Computed values

According to MS1, the (101) surface of Y6In3O2 (I4/mmm) (13.7 Å film) has a near-Fermi-level density of states (DOS, window half-width ≈ 0.2 eV) of 0.609 states/eV per atom. According to hybrid DFT (HSE06), BaIr2GaSn (P4/nmm) has a near-Fermi-level density of states (DOS, window half-width ≈ 0.2 eV) of 0.332 states/eV per atom. According to r2SCAN+SOC, MgIn3Sn2 (Cmmm) has a near-Fermi-level density of states (DOS, window half-width ≈ 0.2 eV) of 0.424 states/eV per atom. At the DFT (PBEsol) level, the CoNiAs(101̄0) surface (P6̄2m) (t_film = 5.2 Å) shows a near-Fermi-level density of states (DOS, window half-width ≈ 0.2 eV) of 1.027 states/eV per atom. At the MVS level, the YCu₂Zn(100) surface (Pnma) (t_film = 3.4 Å) (remark: doubtful) shows a near-Fermi-level density of states (DOS, window half-width ≈ 0.2 eV) of 0.608 states/eV per atom. At the hybrid DFT (HSE06) level, the (100) surface of RhAg2Zn5 (I4/mmm) (5.9 Å film) (remark: doubtful) shows a near-Fermi-level density of states (DOS, window half-width ≈ 0.2 eV) of 0.273 states/eV per atom. According to r2SCAN+rVV10+SOC, the La₆Co₂N(110) surface (C2/m) (t_film = 3.7 Å) has a near-Fermi-level density of states (DOS, window half-width ≈ 0.2 eV) of 1.015 states/eV per atom. At the DFT (r2SCAN) level, In₃GaNAs₃ (Cm) shows a near-Fermi-level density of states (DOS, window half-width ≈ 0.2 eV) of 0.067 states/eV per atom. According to AM05, the Hf₃Se(110) surface (I4̄) (t_film = 15.3 Å) has a near-Fermi-level density of states (DOS, window half-width ≈ 0.2 eV) of 0.792 states/eV per atom. According to DFT (PBEsol), the Hf₂TaNi(110) surface (P4/mmm) (t_film = 11.0 Å) has a near-Fermi-level density of states (DOS, window half-width ≈ 0.2 eV) of 0.966 states/eV per atom. At the hybrid DFT (HSE06) level, the (10-10) surface of Mg6Pt2Ag (P-3m1) (4.0 Å film) (remark: doubtful) shows a near-Fermi-level density of states (DOS, window half-width ≈ 0.2 eV) of 0.357 states/eV per atom. At the rVV10 level, a sheet of Li₂IrCl₆ (lithium hexachloroiridate(IV)) (R3̄) (1-layer-thick film) shows a near-Fermi-level density of states (DOS, window half-width ≈ 0.2 eV) of 0.719 states/eV per atom, a spin polarization near EF of -86.64 % and a largest on-site spin moment of 0.560 μ_B. According to BEEF-vdW, the (010) surface of CaY5Se6 (C2/m) (18.1 Å film) has a near-Fermi-level density of states (DOS, window half-width ≈ 0.2 eV) of 0.547 states/eV per atom. At the vdW-DF3-opt1 level, TiRh₅ (Cmmm) shows a near-Fermi-level density of states (DOS, window half-width ≈ 0.2 eV) of 1.093 states/eV per atom. At the DFT (PBEsol) level, La₄YIn₅ (P4/mmm) shows a near-Fermi-level density of states (DOS, window half-width ≈ 0.2 eV) of 0.597 states/eV per atom, a shear modulus (VRH average) of 21.04 GPa, an E_VRH of 56.09 GPa, an elastic modulus C11 of 66.82 GPa, an elastic modulus C12 of 46.62 GPa and an elastic modulus C13 of 53.13 GPa. At the hybrid DFT (HSE06) level, the TiPd₃(100) surface (I4/mmm) (t_film = 3.9 Å) shows a near-Fermi-level density of states (DOS, window half-width ≈ 0.2 eV) of 0.550 states/eV per atom. According to HSEsol, the BaNi₂Ga₂(100) surface (I4/mmm) (t_film = 10.4 Å) has a near-Fermi-level density of states (DOS, window half-width ≈ 0.2 eV) of 0.491 states/eV per atom. At the DFT (r2SCAN) level, the Ti₂Nb₂CN₃(110) surface (P4/mmm) (t_film = 4.3 Å) shows a near-Fermi-level density of states (DOS, window half-width ≈ 0.2 eV) of 0.606 states/eV per atom. According to SG4, the ScNiC₂(100) surface (P4/nmm) (t_film = 6.7 Å) has a near-Fermi-level density of states (DOS, window half-width ≈ 0.2 eV) of 0.517 states/eV per atom. At the v2-sregTM level, RhPt₃ (Pm3̄m) shows a near-Fermi-level density of states (DOS, window half-width ≈ 0.2 eV) of 1.762 states/eV per atom and an average vF of 3.433 10⁵ m/s. At the DFT (r2SCAN) level, the Sr₂CaIr(010) surface (Pnma) (t_film = 14.5 Å) shows a near-Fermi-level density of states (DOS, window half-width ≈ 0.2 eV) of 0.420 states/eV per atom. At the r2SCAN+SOC level, the MgSc₂Au₄In(112̄0) surface (R3̄m) (t_film = 4.7 Å) shows a near-Fermi-level density of states (DOS, window half-width ≈ 0.2 eV) of 0.569 states/eV per atom. According to DFT (r2SCAN), the BaMg₂Zn₂Ge₂(112̄0) surface (R3̄m) (t_film = 11.2 Å) has a near-Fermi-level density of states (DOS, window half-width ≈ 0.2 eV) of 0.235 states/eV per atom. According to r2SCAN+SOC, the ScRhAu₂(100) surface (I4̄m2) (t_film = 8.1 Å) has a near-Fermi-level density of states (DOS, window half-width ≈ 0.2 eV) of 0.398 states/eV per atom.